DFT results

At the DFT-r2SCAN level, SrInReO6 [P-31c] shows a K_0 of 88 GPa.

At the r²SCAN+rVV10 level, Ca3MgSn3 [C2/m] shows a K_0 of 43 GPa.

According to DFT-r2SCAN, CIPS (copper indium thiophosphate) has a K_0 of 25 GPa.

According to DFT-r2SCAN, AgGa2AsSe2 [I-4m2] has a K_0 of 61 GPa.